Crystal	Symmetry	System	Theory	Result
IrB3	P63/mmc	193Ir Mössbauer spectrum	r²SCAN	Ir isomer shift δ (vs. Ir metal) -1.28 mm/s
Cu5Ga2Ir	Pbam	recoil-free γ-ray resonance absorption by iridium-193	r²SCAN	Ir isomer shift δ (vs. Ir metal) -0.47 mm/s
Cu2IrO9Sr3	P-3m1	recoil-free γ-ray resonance absorption by iridium-193	r²SCAN	Ir isomer shift δ (vs. Ir metal) 0.80 mm/s
CuIrTi2	Cmcm	recoil-free γ-ray resonance absorption by iridium-193	r²SCAN	Ir isomer shift δ (vs. Ir metal) 2.20 mm/s
Al4GaIr	I4_1/amd	recoil-free γ-ray resonance absorption by iridium-193	r²SCAN	Ir isomer shift δ (vs. Ir metal) 1.24 mm/s
IrMg3Rh2Sn3	P-62m	recoil-free γ-ray resonance absorption by iridium-193	r²SCAN	Ir isomer shift δ (vs. Ir metal) 0.00 mm/s
Fe2IrZr3	P4/mmm	recoil-free γ-ray resonance absorption by iridium-193	r²SCAN	Ir isomer shift δ (vs. Ir metal) 1.47 mm/s
IrInSb	F-43m	193Ir Mössbauer spectrum	r²SCAN	Ir isomer shift δ (vs. Ir metal) -0.37 mm/s; ΔE_Q(Ir) 0.00 mm/s
Ir2La5Zn5	C2/m	recoil-free γ-ray resonance absorption by iridium-193	r²SCAN	Ir isomer shift δ (vs. Ir metal) 1.86 mm/s
Ti2Mn2Ir2GaGe	P-4m2	193Ir Mössbauer spectrum	r²SCAN	Ir isomer shift δ (vs. Ir metal) 0.50 mm/s
Ir2La5Sn	I4/mcm	recoil-free γ-ray resonance absorption by iridium-193	r²SCAN	Ir isomer shift δ (vs. Ir metal) 2.60 mm/s